Computed values

formula	method	remark	static dielectric constant
a-(ZnO)0.48(Ga2O3)0.143(SnO2)0.24(SiO2)0.137	r2SCAN	a learned potential made the glass	12.5
amorphous Sb31Ge6Se63	r2SCAN	a learned potential made the glass	18.7